Relaxed structures from a DFT study of these cases:
- a 2-atom Co cluster on bare hexagonal La2O3(0001)
- a single Co adatom on bare hexagonal La2O3(0001)
- a 3-atom Co cluster on bare hexagonal La2O3(0001)
- a 4-atom Co cluster on bare hexagonal La2O3(0001)
- a 5-atom Co cluster on bare hexagonal La2O3(0001)
- a 6-atom Co cluster on bare hexagonal La2O3(0001)

They can include metastable forms and reference structures, such as a clean host or a free molecule. Learned potentials proposed many of the starting structures, and made any amorphous part.

A slab (Co5La36O54, net moment 7 μB), relaxed in rev-vdW-DF2 with the first 45 atoms held:
95
Lattice="11.7859 0 0 -5.893 10.2069 0 0 0 28.8" pbc="T T F"
O 1.963 1.133 2
O 5.892 1.133 2
O 9.821 1.133 2
O -0.001 4.536 2
O 3.928 4.536 2
O 7.856 4.536 2
O -1.965 7.938 2
O 1.963 7.938 2
O 5.892 7.938 2
La -0.001 2.267 2.603
La 3.928 2.267 2.603
La 7.856 2.267 2.603
La -1.965 5.67 2.603
La 1.963 5.67 2.603
La 5.892 5.67 2.603
La -3.93 9.072 2.603
La -0.001 9.072 2.603
La 3.928 9.072 2.603
O 3.928 -0.001 4.106
O 7.856 -0.001 4.106
O 11.785 -0.001 4.106
O 1.963 3.401 4.106
O 5.892 3.401 4.106
O 9.821 3.401 4.106
O -0.001 6.804 4.106
O 3.928 6.804 4.106
O 7.856 6.804 4.106
La 1.963 1.133 5.585
La 5.892 1.133 5.585
La 9.821 1.133 5.585
La -0.001 4.536 5.585
La 3.928 4.536 5.585
La 7.856 4.536 5.585
La -1.965 7.938 5.585
La 1.963 7.938 5.585
La 5.892 7.938 5.585
O -0.001 2.267 6.241
O 3.928 2.267 6.241
O 7.856 2.267 6.241
O -1.965 5.67 6.241
O 1.963 5.67 6.241
O 5.892 5.67 6.241
O -3.93 9.072 6.241
O -0.001 9.072 6.241
O 3.928 9.072 6.241
O 5.87 1.127 8.025
O 9.844 1.129 8.02
O 1.962 1.179 8.012
O -0.027 4.514 8.017
O 3.953 4.514 8.018
O 7.856 4.553 8.006
O -1.95 7.921 8.051
O 5.878 7.92 8.051
O 1.963 7.965 8.108
La 0.004 2.262 8.711
La 3.92 2.261 8.71
La 7.858 2.273 8.688
La -1.971 5.644 8.701
La 1.962 5.621 8.684
La 5.898 5.645 8.701
La -3.929 9.109 8.698
La -0.042 9.103 8.684
La 3.969 9.106 8.681
O 0.098 0.028 10.095
O 3.821 0.034 10.09
O 7.867 0.137 10.21
O 6.044 3.364 10.235
O 9.67 3.363 10.233
O 1.963 3.571 10.209
O 0.014 6.645 10.244
O 3.917 6.65 10.247
O -3.927 6.801 10.232
La 1.967 7.968 11.403
La 1.963 1.096 11.716
La 5.881 1.199 11.704
La 9.829 1.192 11.71
La -2.05 7.837 11.71
La 5.976 7.84 11.706
La 7.856 4.462 11.794
La 0.024 4.586 11.809
La 3.904 4.587 11.809
O -0.182 9.107 12.125
O 4.111 9.103 12.149
O 0.03 2.291 12.24
O 3.896 2.292 12.239
O -3.929 9.045 12.34
O -1.997 5.616 12.363
O 5.924 5.619 12.363
O 1.964 5.639 12.703
O 7.854 2.282 12.766
Co 0.794 9.1 13.723
Co 3.121 9.1 13.737
Co 7.848 0.794 13.925
Co 1.955 7.042 13.935
Co 1.947 8.726 15.568

A slab (Co6La36O54, net moment 10 μB), relaxed in r2SCAN+rVV10 with the first 45 atoms held:
96
Lattice="11.7859 0 0 -5.893 10.2069 0 0 0 28.8" pbc="T T F"
O 1.963 1.133 2
O 5.892 1.133 2
O 9.821 1.133 2
O -0.001 4.536 2
O 3.928 4.536 2
O 7.856 4.536 2
O -1.965 7.938 2
O 1.963 7.938 2
O 5.892 7.938 2
La -0.001 2.267 2.603
La 3.928 2.267 2.603
La 7.856 2.267 2.603
La -1.965 5.67 2.603
La 1.963 5.67 2.603
La 5.892 5.67 2.603
La -3.93 9.072 2.603
La -0.001 9.072 2.603
La 3.928 9.072 2.603
O 3.928 -0.001 4.106
O 7.856 -0.001 4.106
O 11.785 -0.001 4.106
O 1.963 3.401 4.106
O 5.892 3.401 4.106
O 9.821 3.401 4.106
O -0.001 6.804 4.106
O 3.928 6.804 4.106
O 7.856 6.804 4.106
La 1.963 1.133 5.585
La 5.892 1.133 5.585
La 9.821 1.133 5.585
La -0.001 4.536 5.585
La 3.928 4.536 5.585
La 7.856 4.536 5.585
La -1.965 7.938 5.585
La 1.963 7.938 5.585
La 5.892 7.938 5.585
O -0.001 2.267 6.241
O 3.928 2.267 6.241
O 7.856 2.267 6.241
O -1.965 5.67 6.241
O 1.963 5.67 6.241
O 5.892 5.67 6.241
O -3.93 9.072 6.241
O -0.001 9.072 6.241
O 3.928 9.072 6.241
O 1.983 1.083 7.971
O 5.884 1.13 7.978
O 9.791 1.127 8.026
O 7.837 4.515 8.026
O -2 7.981 7.972
O 5.939 7.965 7.977
O 3.921 4.537 8.108
O 1.961 7.933 8.109
O 0.021 4.549 8.186
La 0.03 2.178 8.666
La 3.925 2.218 8.699
La 7.824 2.248 8.686
La -2.025 5.741 8.667
La 2.01 5.696 8.719
La 5.918 5.724 8.687
La -3.931 9.071 8.72
La -0.044 9.094 8.7
La 3.99 9.064 8.688
O -0.003 0.049 10.114
O -3.885 6.774 10.118
O 4.196 6.954 10.068
O 1.943 3.012 10.19
O 9.712 3.336 10.248
O -0.346 6.986 10.191
O 7.714 0.049 10.286
O 4.088 0.096 10.301
O 5.867 3.26 10.285
La -0.064 4.494 11.314
O 2.009 5.696 11.36
La 4.043 4.524 11.563
La 2.007 8.043 11.563
La 9.717 1.148 11.717
La 7.817 4.44 11.716
La 5.901 7.943 11.704
La 1.953 1.196 11.819
La -1.916 7.894 11.82
La 5.838 1.102 11.882
O 5.935 5.67 12.227
O -3.902 9.086 12.201
O 3.949 9.108 12.22
O 7.795 2.231 12.42
O -0.163 2.245 12.504
O -2.063 5.534 12.505
O 3.917 2.357 12.705
O 0.072 9.016 12.706
Co 1.676 5.502 13.334
Co 2.69 3.485 13.843
Co 0.435 7.39 13.845
Co 0.497 3.338 13.877
Co -0.787 5.564 13.876
Co 0.92 5.066 15.346

A slab (Co6La36O54, net moment 12 μB), relaxed in r2SCAN+rVV10 with the first 45 atoms held:
96
Lattice="11.7859 0 0 -5.893 10.2069 0 0 0 28.8" pbc="T T F"
O 1.963 1.133 2
O 5.892 1.133 2
O 9.821 1.133 2
O -0.001 4.536 2
O 3.928 4.536 2
O 7.856 4.536 2
O -1.965 7.938 2
O 1.963 7.938 2
O 5.892 7.938 2
La -0.001 2.267 2.603
La 3.928 2.267 2.603
La 7.856 2.267 2.603
La -1.965 5.67 2.603
La 1.963 5.67 2.603
La 5.892 5.67 2.603
La -3.93 9.072 2.603
La -0.001 9.072 2.603
La 3.928 9.072 2.603
O 3.928 -0.001 4.106
O 7.856 -0.001 4.106
O 11.785 -0.001 4.106
O 1.963 3.401 4.106
O 5.892 3.401 4.106
O 9.821 3.401 4.106
O -0.001 6.804 4.106
O 3.928 6.804 4.106
O 7.856 6.804 4.106
La 1.963 1.133 5.585
La 5.892 1.133 5.585
La 9.821 1.133 5.585
La -0.001 4.536 5.585
La 3.928 4.536 5.585
La 7.856 4.536 5.585
La -1.965 7.938 5.585
La 1.963 7.938 5.585
La 5.892 7.938 5.585
O -0.001 2.267 6.241
O 3.928 2.267 6.241
O 7.856 2.267 6.241
O -1.965 5.67 6.241
O 1.963 5.67 6.241
O 5.892 5.67 6.241
O -3.93 9.072 6.241
O -0.001 9.072 6.241
O 3.928 9.072 6.241
O 5.902 1.12 8.025
O 3.962 4.553 7.965
O 7.819 4.565 8.001
O -1.941 7.934 8.015
O 1.972 7.948 8.014
O 5.857 7.903 7.992
O 9.843 1.125 8.082
O -0.011 4.515 8.085
O 1.942 1.156 8.15
La 3.982 2.324 8.65
La -0.046 2.286 8.725
La 7.859 2.298 8.708
La -2.01 5.667 8.688
La 2.004 5.669 8.674
La 5.881 5.673 8.713
La -3.955 9 8.661
La 3.932 9.045 8.722
La 0.017 9.064 8.68
O 5.879 3.378 10.138
O 9.615 3.552 10.09
O 2.235 3.531 10.167
O 3.79 6.721 10.191
O 0.081 6.815 10.243
O -3.922 6.924 10.163
O 5.977 9.905 10.204
O -1.922 10.129 10.236
O 1.94 10.198 10.221
La 2.043 1.113 11.311
O -0.06 2.283 11.582
La -0.077 4.656 11.585
La 5.962 1.063 11.681
La 3.905 4.542 11.725
La 7.852 4.519 11.706
La 1.942 7.871 11.743
La -1.94 7.979 11.734
La 9.745 1.042 11.8
La 5.922 8 11.812
O -2 5.719 12.24
O 5.894 5.689 12.203
O 7.843 2.254 12.297
O 0.026 9.046 12.349
O 3.872 8.994 12.269
O 4.056 2.212 12.415
O 1.913 5.665 12.633
O -3.847 9.111 12.572
Co 0.454 2.245 13.444
Co 2.891 2.208 13.875
Co 1.634 4.22 13.925
Co 1.543 0.09 13.982
Co 11.298 0.739 14.88
Co 1.293 2.221 15.473

A slab (Co6La36O54, net moment 12 μB), relaxed in r2SCAN+rVV10 with the first 45 atoms held:
96
Lattice="11.7859 0 0 -5.893 10.2069 0 0 0 28.8" pbc="T T F"
O 1.963 1.133 2
O 5.892 1.133 2
O 9.821 1.133 2
O -0.001 4.536 2
O 3.928 4.536 2
O 7.856 4.536 2
O -1.965 7.938 2
O 1.963 7.938 2
O 5.892 7.938 2
La -0.001 2.267 2.603
La 3.928 2.267 2.603
La 7.856 2.267 2.603
La -1.965 5.67 2.603
La 1.963 5.67 2.603
La 5.892 5.67 2.603
La -3.93 9.072 2.603
La -0.001 9.072 2.603
La 3.928 9.072 2.603
O 3.928 -0.001 4.106
O 7.856 -0.001 4.106
O 11.785 -0.001 4.106
O 1.963 3.401 4.106
O 5.892 3.401 4.106
O 9.821 3.401 4.106
O -0.001 6.804 4.106
O 3.928 6.804 4.106
O 7.856 6.804 4.106
La 1.963 1.133 5.585
La 5.892 1.133 5.585
La 9.821 1.133 5.585
La -0.001 4.536 5.585
La 3.928 4.536 5.585
La 7.856 4.536 5.585
La -1.965 7.938 5.585
La 1.963 7.938 5.585
La 5.892 7.938 5.585
O -0.001 2.267 6.241
O 3.928 2.267 6.241
O 7.856 2.267 6.241
O -1.965 5.67 6.241
O 1.963 5.67 6.241
O 5.892 5.67 6.241
O -3.93 9.072 6.241
O -0.001 9.072 6.241
O 3.928 9.072 6.241
O 1.987 1.146 8.002
O 5.882 1.141 8.007
O 9.822 1.063 7.996
O 3.943 4.517 8.045
O 1.996 7.982 7.974
O 5.834 7.964 7.991
O -0.01 4.531 8.122
O 7.852 4.543 8.13
O -1.956 7.932 8.126
La -0.007 2.204 8.693
La 7.87 2.22 8.722
La 3.932 2.254 8.705
La -1.973 5.661 8.677
La 2.003 5.722 8.685
La 5.856 5.723 8.714
La -3.982 9.093 8.684
La 0.053 9.101 8.68
La 3.914 9.052 8.719
O 3.843 6.757 10.121
O 9.889 2.927 10.213
O 0.342 7.018 10.198
O 7.539 7.077 10.182
O 3.889 0.026 10.275
O 0.19 0.054 10.277
O 7.694 0.091 10.258
O 5.932 3.295 10.293
O 1.99 3.372 10.272
O -1.996 5.63 11.109
La -1.937 7.952 11.407
La 0.012 4.496 11.475
La 7.76 4.61 11.649
La 3.899 4.476 11.737
La 2.021 1.079 11.836
La 5.921 1.164 11.834
La 9.849 1.2 11.842
La 1.925 7.92 11.788
La 5.922 7.945 11.781
O 5.799 5.672 12.247
O 3.916 9.093 12.175
O 3.943 2.248 12.399
O 0.113 2.228 12.637
O 2.022 5.627 12.553
O -0.041 9.096 12.607
O 7.82 2.336 12.674
O -3.877 9.002 12.674
Co -0.646 7.72 13.849
Co 8.934 3.389 13.889
Co 0.657 5.668 13.919
Co -3.107 7.695 13.898
Co -0.56 3.461 13.962
Co -1.767 5.63 14.028

A slab (Co6La36O54, net moment 10 μB), relaxed in r2SCAN+rVV10 with the first 45 atoms held:
96
Lattice="11.7859 0 0 -5.893 10.2069 0 0 0 28.8" pbc="T T F"
O 1.963 1.133 2
O 5.892 1.133 2
O 9.821 1.133 2
O -0.001 4.536 2
O 3.928 4.536 2
O 7.856 4.536 2
O -1.965 7.938 2
O 1.963 7.938 2
O 5.892 7.938 2
La -0.001 2.267 2.603
La 3.928 2.267 2.603
La 7.856 2.267 2.603
La -1.965 5.67 2.603
La 1.963 5.67 2.603
La 5.892 5.67 2.603
La -3.93 9.072 2.603
La -0.001 9.072 2.603
La 3.928 9.072 2.603
O 3.928 -0.001 4.106
O 7.856 -0.001 4.106
O 11.785 -0.001 4.106
O 1.963 3.401 4.106
O 5.892 3.401 4.106
O 9.821 3.401 4.106
O -0.001 6.804 4.106
O 3.928 6.804 4.106
O 7.856 6.804 4.106
La 1.963 1.133 5.585
La 5.892 1.133 5.585
La 9.821 1.133 5.585
La -0.001 4.536 5.585
La 3.928 4.536 5.585
La 7.856 4.536 5.585
La -1.965 7.938 5.585
La 1.963 7.938 5.585
La 5.892 7.938 5.585
O -0.001 2.267 6.241
O 3.928 2.267 6.241
O 7.856 2.267 6.241
O -1.965 5.67 6.241
O 1.963 5.67 6.241
O 5.892 5.67 6.241
O -3.93 9.072 6.241
O -0.001 9.072 6.241
O 3.928 9.072 6.241
O 5.912 1.113 8.029
O 3.96 4.582 7.973
O 7.808 4.564 7.977
O -1.937 7.93 8.029
O 1.971 7.934 7.981
O 5.869 7.887 7.974
O 9.828 1.133 8.119
O 0.002 4.529 8.119
O 1.942 1.146 8.184
La -0.041 2.29 8.717
La 3.99 2.339 8.667
La 7.83 2.326 8.692
La -2.029 5.663 8.692
La 2.008 5.692 8.7
La 5.894 5.668 8.724
La -3.96 8.982 8.667
La 3.931 9.022 8.7
La 0.031 9.053 8.69
O 5.849 3.375 10.118
O 9.538 3.565 10.08
O -3.928 6.855 10.118
O 2.32 3.57 10.194
O 5.925 9.813 10.194
O 0.134 6.856 10.284
O 3.758 6.902 10.303
O -1.86 10.145 10.25
O 1.985 10.063 10.285
La 2.026 1.097 11.309
O -0.049 2.295 11.347
La 9.7 1.123 11.561
La -0.052 4.645 11.561
La 5.928 1.038 11.721
La 7.845 4.542 11.711
La -1.865 7.955 11.721
La 3.874 4.495 11.822
La 5.9 8.004 11.821
La 2.012 7.91 11.878
O 7.81 2.267 12.229
O -1.988 5.71 12.229
O 5.861 5.688 12.205
O 0.058 9.038 12.43
O 4.027 2.135 12.513
O -3.765 9.052 12.513
O 1.889 5.614 12.696
O 3.938 9.164 12.696
Co 0.276 2.107 13.322
Co 11.054 0.093 13.842
Co 1.516 3.987 13.843
Co 2.743 2.156 13.875
Co -4.426 10.152 13.875
Co 1.017 1.678 15.339

A slab (Co6La36O54, net moment 10 μB), relaxed in r2SCAN+rVV10 with the first 45 atoms held:
96
Lattice="11.7859 0 0 -5.893 10.2069 0 0 0 28.8" pbc="T T F"
O 1.963 1.133 2
O 5.892 1.133 2
O 9.821 1.133 2
O -0.001 4.536 2
O 3.928 4.536 2
O 7.856 4.536 2
O -1.965 7.938 2
O 1.963 7.938 2
O 5.892 7.938 2
La -0.001 2.267 2.603
La 3.928 2.267 2.603
La 7.856 2.267 2.603
La -1.965 5.67 2.603
La 1.963 5.67 2.603
La 5.892 5.67 2.603
La -3.93 9.072 2.603
La -0.001 9.072 2.603
La 3.928 9.072 2.603
O 3.928 -0.001 4.106
O 7.856 -0.001 4.106
O 11.785 -0.001 4.106
O 1.963 3.401 4.106
O 5.892 3.401 4.106
O 9.821 3.401 4.106
O -0.001 6.804 4.106
O 3.928 6.804 4.106
O 7.856 6.804 4.106
La 1.963 1.133 5.585
La 5.892 1.133 5.585
La 9.821 1.133 5.585
La -0.001 4.536 5.585
La 3.928 4.536 5.585
La 7.856 4.536 5.585
La -1.965 7.938 5.585
La 1.963 7.938 5.585
La 5.892 7.938 5.585
O -0.001 2.267 6.241
O 3.928 2.267 6.241
O 7.856 2.267 6.241
O -1.965 5.67 6.241
O 1.963 5.67 6.241
O 5.892 5.67 6.241
O -3.93 9.072 6.241
O -0.001 9.072 6.241
O 3.928 9.072 6.241
O 1.929 1.174 7.977
O 9.868 1.161 7.98
O 0.017 4.485 7.977
O 3.926 4.535 7.98
O 7.832 4.531 8.026
O 5.876 7.919 8.027
O 5.888 1.123 8.105
O 1.952 7.94 8.105
O -1.943 7.951 8.18
La -0.004 2.266 8.723
La 3.885 2.29 8.694
La 7.913 2.259 8.691
La -1.936 5.582 8.667
La 1.961 5.622 8.694
La 5.864 5.654 8.691
La -3.991 9.141 8.667
La 0.043 9.098 8.724
La 3.948 9.125 8.692
O 8.119 0.152 10.064
O -1.982 3.451 10.121
O -5.859 10.167 10.12
O 3.608 0.181 10.191
O -0.004 6.435 10.191
O 7.749 6.742 10.25
O 5.766 3.446 10.277
O 2.127 3.495 10.283
O 3.902 6.672 10.275
La -2.046 7.89 11.306
O 0.068 9.111 11.442
La 5.917 1.252 11.577
La 2.079 7.899 11.577
La 9.826 1.136 11.7
La 7.769 4.544 11.729
La 5.857 7.857 11.73
La 2.017 1.101 11.808
La -0.003 4.598 11.809
La 3.893 4.516 11.859
O 0.02 2.28 12.194
O 7.868 2.288 12.249
O 3.952 9.072 12.247
O 5.849 5.645 12.42
O -2.104 5.63 12.497
O -4.033 8.972 12.496
O 3.987 2.262 12.704
O 1.987 5.724 12.704
Co -0.39 8.847 13.33
Co -1.479 6.803 13.834
Co -2.704 8.928 13.833
Co 4.325 0.699 13.851
Co 0.804 6.8 13.851
Co -1.061 8.461 15.394

A slab (Co6La36O54, net moment 10 μB), relaxed in PBEsol with the first 45 atoms held:
96
Lattice="11.7859 0 0 -5.893 10.2069 0 0 0 28.8" pbc="T T F"
O 1.963 1.133 2
O 5.892 1.133 2
O 9.821 1.133 2
O -0.001 4.536 2
O 3.928 4.536 2
O 7.856 4.536 2
O -1.965 7.938 2
O 1.963 7.938 2
O 5.892 7.938 2
La -0.001 2.267 2.603
La 3.928 2.267 2.603
La 7.856 2.267 2.603
La -1.965 5.67 2.603
La 1.963 5.67 2.603
La 5.892 5.67 2.603
La -3.93 9.072 2.603
La -0.001 9.072 2.603
La 3.928 9.072 2.603
O 3.928 -0.001 4.106
O 7.856 -0.001 4.106
O 11.785 -0.001 4.106
O 1.963 3.401 4.106
O 5.892 3.401 4.106
O 9.821 3.401 4.106
O -0.001 6.804 4.106
O 3.928 6.804 4.106
O 7.856 6.804 4.106
La 1.963 1.133 5.585
La 5.892 1.133 5.585
La 9.821 1.133 5.585
La -0.001 4.536 5.585
La 3.928 4.536 5.585
La 7.856 4.536 5.585
La -1.965 7.938 5.585
La 1.963 7.938 5.585
La 5.892 7.938 5.585
O -0.001 2.267 6.241
O 3.928 2.267 6.241
O 7.856 2.267 6.241
O -1.965 5.67 6.241
O 1.963 5.67 6.241
O 5.892 5.67 6.241
O -3.93 9.072 6.241
O -0.001 9.072 6.241
O 3.928 9.072 6.241
O 1.997 7.991 7.941
O 9.831 1.05 7.968
O 1.988 1.149 7.96
O 5.881 1.141 7.963
O 3.954 4.522 7.998
O 5.828 7.972 7.97
O -0.02 4.522 8.116
O 7.85 4.546 8.121
O -1.954 7.928 8.097
La -0.007 2.18 8.648
La -1.983 5.665 8.645
La 2.019 5.728 8.644
La 0.063 9.11 8.642
La 7.869 2.2 8.686
La 3.934 2.258 8.675
La 5.841 5.737 8.676
La 3.903 9.041 8.69
La -3.981 9.102 8.651
O 3.801 6.753 10.031
O 9.898 2.907 10.139
O 0.346 7.017 10.125
O 7.536 7.071 10.113
O 0.297 0.063 10.242
O 3.869 0.076 10.239
O 7.645 0.116 10.172
O 2.089 3.393 10.219
O 5.93 3.242 10.262
O -2.011 5.629 11.145
La 0.05 4.468 11.282
La -1.909 7.985 11.268
La 7.689 4.597 11.505
La 3.853 4.454 11.719
La 1.94 7.915 11.712
La 5.95 7.952 11.711
La 2.044 1.057 11.798
La 5.933 1.175 11.785
La 9.871 1.254 11.81
O 3.939 9.12 12.006
O 5.759 5.681 12.123
O 3.952 2.247 12.363
O 0.149 2.277 12.527
O 1.971 5.623 12.544
O 0.045 9.091 12.524
O 7.819 2.358 12.642
O -3.876 8.951 12.655
Co -1.813 5.632 13.296
Co 8.952 3.511 13.648
Co 0.46 5.75 13.635
Co -0.678 3.591 13.687
Co -2.89 7.71 13.672
Co -0.673 7.713 13.65

A slab (Co6La36O54, net moment 10 μB), relaxed in rev-vdW-DF2 with the first 45 atoms held:
96
Lattice="11.7859 0 0 -5.893 10.2069 0 0 0 28.8" pbc="T T F"
O 1.963 1.133 2
O 5.892 1.133 2
O 9.821 1.133 2
O -0.001 4.536 2
O 3.928 4.536 2
O 7.856 4.536 2
O -1.965 7.938 2
O 1.963 7.938 2
O 5.892 7.938 2
La -0.001 2.267 2.603
La 3.928 2.267 2.603
La 7.856 2.267 2.603
La -1.965 5.67 2.603
La 1.963 5.67 2.603
La 5.892 5.67 2.603
La -3.93 9.072 2.603
La -0.001 9.072 2.603
La 3.928 9.072 2.603
O 3.928 -0.001 4.106
O 7.856 -0.001 4.106
O 11.785 -0.001 4.106
O 1.963 3.401 4.106
O 5.892 3.401 4.106
O 9.821 3.401 4.106
O -0.001 6.804 4.106
O 3.928 6.804 4.106
O 7.856 6.804 4.106
La 1.963 1.133 5.585
La 5.892 1.133 5.585
La 9.821 1.133 5.585
La -0.001 4.536 5.585
La 3.928 4.536 5.585
La 7.856 4.536 5.585
La -1.965 7.938 5.585
La 1.963 7.938 5.585
La 5.892 7.938 5.585
O -0.001 2.267 6.241
O 3.928 2.267 6.241
O 7.856 2.267 6.241
O -1.965 5.67 6.241
O 1.963 5.67 6.241
O 5.892 5.67 6.241
O -3.93 9.072 6.241
O -0.001 9.072 6.241
O 3.928 9.072 6.241
O 1.985 1.146 8.002
O 5.884 1.14 8.005
O 9.829 1.058 7.998
O 3.949 4.525 8.034
O 2 7.985 7.976
O 5.83 7.968 7.997
O 7.85 4.543 8.149
O -1.956 7.931 8.138
O -0.017 4.525 8.154
La -0.009 2.186 8.696
La 7.872 2.206 8.731
La 3.933 2.26 8.722
La -1.982 5.665 8.694
La 2.013 5.725 8.69
La 5.848 5.729 8.719
La -3.987 9.095 8.695
La 0.062 9.104 8.687
La 3.909 9.053 8.736
O 3.819 6.758 10.141
O 7.692 0.095 10.25
O 9.88 2.921 10.214
O 0.341 7.011 10.198
O 7.529 7.064 10.183
O 0.231 0.05 10.297
O 3.889 0.069 10.309
O 5.916 3.273 10.319
O 2.067 3.385 10.285
O -2.011 5.631 11.205
La 0.034 4.474 11.406
La -1.914 7.976 11.387
La 7.709 4.589 11.617
La 3.866 4.467 11.815
La 1.946 7.919 11.812
La 5.932 7.942 11.815
La 2.035 1.065 11.887
La 5.922 1.162 11.874
La 9.86 1.233 11.9
O 3.933 9.112 12.202
O 5.775 5.672 12.282
O 3.946 2.245 12.479
O 0.145 2.272 12.626
O 0.034 9.094 12.624
O 7.809 2.344 12.743
O 1.971 5.622 12.654
O -3.878 8.964 12.746
Co -1.821 5.627 13.533
Co 8.932 3.477 13.83
Co 0.48 5.746 13.804
Co -2.918 7.732 13.849
Co -0.682 7.725 13.825
Co -0.681 3.565 13.868

A slab (Co6La36O54, net moment 10 μB), relaxed in PBEsol with the first 45 atoms held:
96
Lattice="11.7859 0 0 -5.893 10.2069 0 0 0 28.8" pbc="T T F"
O 1.963 1.133 2
O 5.892 1.133 2
O 9.821 1.133 2
O -0.001 4.536 2
O 3.928 4.536 2
O 7.856 4.536 2
O -1.965 7.938 2
O 1.963 7.938 2
O 5.892 7.938 2
La -0.001 2.267 2.603
La 3.928 2.267 2.603
La 7.856 2.267 2.603
La -1.965 5.67 2.603
La 1.963 5.67 2.603
La 5.892 5.67 2.603
La -3.93 9.072 2.603
La -0.001 9.072 2.603
La 3.928 9.072 2.603
O 3.928 -0.001 4.106
O 7.856 -0.001 4.106
O 11.785 -0.001 4.106
O 1.963 3.401 4.106
O 5.892 3.401 4.106
O 9.821 3.401 4.106
O -0.001 6.804 4.106
O 3.928 6.804 4.106
O 7.856 6.804 4.106
La 1.963 1.133 5.585
La 5.892 1.133 5.585
La 9.821 1.133 5.585
La -0.001 4.536 5.585
La 3.928 4.536 5.585
La 7.856 4.536 5.585
La -1.965 7.938 5.585
La 1.963 7.938 5.585
La 5.892 7.938 5.585
O -0.001 2.267 6.241
O 3.928 2.267 6.241
O 7.856 2.267 6.241
O -1.965 5.67 6.241
O 1.963 5.67 6.241
O 5.892 5.67 6.241
O -3.93 9.072 6.241
O -0.001 9.072 6.241
O 3.928 9.072 6.241
O 3.964 4.587 7.944
O 7.811 4.562 7.941
O 5.866 7.881 7.944
O 5.912 1.108 8.002
O -1.933 7.934 8.002
O 1.963 7.938 7.952
O 9.824 1.133 8.1
O 0.001 4.533 8.1
O 1.949 1.141 8.169
La 3.999 2.355 8.635
La -3.969 8.966 8.635
La -0.04 2.29 8.678
La 7.824 2.334 8.658
La -2.039 5.665 8.658
La 2.012 5.696 8.667
La 5.906 5.662 8.685
La 3.93 9.017 8.668
La 0.029 9.055 8.654
O 5.867 3.373 10.027
O 9.511 3.581 10.035
O -3.917 6.84 10.027
O 2.344 3.597 10.132
O 5.912 9.779 10.132
O -1.83 10.128 10.236
O 0.154 6.857 10.269
O 3.712 6.929 10.258
O 1.995 10.046 10.27
La 2.048 1.085 11.217
O -0.051 2.297 11.236
La 9.685 1.127 11.487
La -0.063 4.657 11.487
La 7.846 4.541 11.628
La 5.922 1.03 11.67
La 3.865 4.498 11.747
La -1.861 7.964 11.67
La 5.893 8.011 11.747
La 1.999 7.917 11.804
O 7.81 2.268 12.15
O -1.988 5.71 12.15
O 5.861 5.688 12.071
O 4.038 2.167 12.424
O -3.788 9.027 12.424
O 0.05 9.043 12.372
O 1.879 5.617 12.653
O 3.931 9.171 12.654
Co 0.328 2.078 13.154
Co 11.01 0.052 13.713
Co 2.667 2.219 13.695
Co 1.531 4.046 13.713
Co -4.519 10.188 13.694
Co 1.04 1.665 15.141

A slab (Co6La36O54, net moment 10 μB), relaxed in rev-vdW-DF2 with the first 45 atoms held:
96
Lattice="11.7859 0 0 -5.893 10.2069 0 0 0 28.8" pbc="T T F"
O 1.963 1.133 2
O 5.892 1.133 2
O 9.821 1.133 2
O -0.001 4.536 2
O 3.928 4.536 2
O 7.856 4.536 2
O -1.965 7.938 2
O 1.963 7.938 2
O 5.892 7.938 2
La -0.001 2.267 2.603
La 3.928 2.267 2.603
La 7.856 2.267 2.603
La -1.965 5.67 2.603
La 1.963 5.67 2.603
La 5.892 5.67 2.603
La -3.93 9.072 2.603
La -0.001 9.072 2.603
La 3.928 9.072 2.603
O 3.928 -0.001 4.106
O 7.856 -0.001 4.106
O 11.785 -0.001 4.106
O 1.963 3.401 4.106
O 5.892 3.401 4.106
O 9.821 3.401 4.106
O -0.001 6.804 4.106
O 3.928 6.804 4.106
O 7.856 6.804 4.106
La 1.963 1.133 5.585
La 5.892 1.133 5.585
La 9.821 1.133 5.585
La -0.001 4.536 5.585
La 3.928 4.536 5.585
La 7.856 4.536 5.585
La -1.965 7.938 5.585
La 1.963 7.938 5.585
La 5.892 7.938 5.585
O -0.001 2.267 6.241
O 3.928 2.267 6.241
O 7.856 2.267 6.241
O -1.965 5.67 6.241
O 1.963 5.67 6.241
O 5.892 5.67 6.241
O -3.93 9.072 6.241
O -0.001 9.072 6.241
O 3.928 9.072 6.241
O 5.909 1.112 8.035
O 3.962 4.58 7.98
O 7.81 4.562 7.978
O -1.938 7.933 8.034
O 1.965 7.937 7.992
O 5.871 7.885 7.98
O 9.828 1.135 8.127
O 0.002 4.529 8.126
O 1.946 1.143 8.197
La -0.037 2.288 8.733
La 3.99 2.342 8.678
La 7.83 2.326 8.699
La -2.029 5.664 8.699
La 2.009 5.691 8.71
La 5.899 5.666 8.728
La -3.963 8.981 8.679
La 3.932 9.022 8.71
La 0.025 9.057 8.7
O 5.861 3.372 10.131
O 9.527 3.571 10.104
O -3.919 6.846 10.132
O 2.317 3.587 10.207
O 5.908 9.808 10.207
O 0.128 6.847 10.315
O 3.756 6.903 10.317
O -1.851 10.139 10.283
O 1.99 10.073 10.316
La 2.038 1.09 11.345
O -0.05 2.296 11.373
La 9.699 1.123 11.594
La -0.053 4.646 11.594
La 7.849 4.54 11.738
La 5.925 1.046 11.763
La 3.879 4.5 11.838
La -1.873 7.953 11.763
La 5.898 7.998 11.838
La 2 7.917 11.894
O 5.866 5.685 12.239
O 7.82 2.267 12.293
O -1.983 5.701 12.293
O 4.03 2.163 12.535
O -3.789 9.035 12.536
O 0.05 9.043 12.473
O 1.892 5.64 12.746
O 3.918 9.148 12.747
Co 0.322 2.082 13.343
Co 10.99 0.029 13.869
Co 2.687 2.23 13.869
Co 1.541 4.075 13.869
Co -4.518 10.165 13.869
Co 1.066 1.65 15.34
